the reaction Ru(dmbd)(CO)3* → Ru(CH3C(CH2)C(CH2)CH2)(CO)3* + H* on Ru(10-15) precovered with 1.2 dmbd per nm², 1.69 nm² cell, dmbd: 2,3-dimethylbutadiene; harmonic transition-state theory on optB88-vdW//rev-vdW-DF2 (remark: the same calculation in rev-vdW-DF2 missed its lab check on clean surfaces' barriers; may be too fast, as any rise to the separated fragments isn't counted); log10 of the reactive sticking probability at 300 °C, assuming no blocking by the layer: 0.0
loss of one H atom from adsorbed BH₃ to the Mo(321) surface, leaving BH₂* and H*, at a bromine precoverage of 7.2 atoms per nm², slab area 1.11 × 10⁻¹⁴ cm² per cell; harmonic transition-state theory on RPBE//rev-vdW-DF2 (remark: any barrier to entering the layer is left out); log10 of the reactive sticking probability at 300 °C, assuming no blocking by the layer: 0.0